Task: estimate the r²SCAN result for C on O's site with added H near the interface of amorphous Al2O3 on amorphous In3GaZn2O8 (0.3 Å into the amorphous Al2O3 from interface 1) (remark: one site in one model; one charge is only metastable; includes a wider rearrangement of the stack; its depth differs with its charge; the same calculation in HSE06 missed its lab check).
Answer: (+3/+2) charge transition level above the VBM of amorphous In3GaZn2O8 3.13 eV and (+1/0) charge transition level above the VBM of amorphous In3GaZn2O8 2.40 eV

Task: estimate the HSE06 result for N on O's site with added H near the interface of amorphous HfO2 on amorphous In3GaZn2O8 (6.4 Å into the amorphous In3GaZn2O8 from interface 1) (remark: one site in one model; a metastable level; the passivant doesn't stay bonded at the defect; includes a wider rearrangement of the stack; its depth differs with its charge; this method missed its lab check).
Answer: (+6/+5) charge transition level above the VBM of amorphous In3GaZn2O8 1.09 eV